DFT results

HSEsol predicts that RhPbRbF$_{6}$ (space group F$\bar{4}$3m) (pressure: 2 GPa) has a calculated bandgap energy of 4.03 eV.